Simulation summary

compound, system, method, remark, result
oxygen-doped 4H-SiC (P6_3mc) containing 3.0×10²¹ cm⁻³ of substitutional O_Si (6.25% of that sublattice), "dopants: neutral and periodic, site: quasi-cubic, neighbors: 4 C, lattice: undoped r2SCAN, site symmetry: m, SOC: off", TASK on r2SCAN geometries, "not checked against measurements; the structure may be peculiar to so small a cell; another form is close in energy, and other methods may prefer it; the valence band edge is ill-defined", calculated in-gap impurity band centroid above the valence band edge 0.24 eV; calculated onset of the in-gap impurity band (VBM set to zero) -0.04 eV; calculated E_max(in-gap impurity band) − Ev 0.58 eV; filling fraction of the dopant-induced band in the gap 100 %; O character of the in-gap impurity band 35 %; weight of the in-gap impurity band on the neighbors of O 25 %
In2O3 (Ia-3) with S on 2.08% of the O sites (9.5×10²⁰ cm⁻³), "periodic array of neutral dopants, at the undoped r2SCAN lattice, no spin-orbit coupling", TASK on r2SCAN geometries, not checked against measurements, calculated in-gap impurity band centroid above the valence band edge 0.34 eV; calculated onset of the in-gap impurity band (VBM set to zero) 0.23 eV; calculated E_max(in-gap impurity band) − Ev 0.46 eV; filling fraction of the dopant-induced band in the gap 100 %; S character of the in-gap impurity band 23 %; weight of the in-gap impurity band on the neighbors of S 7 %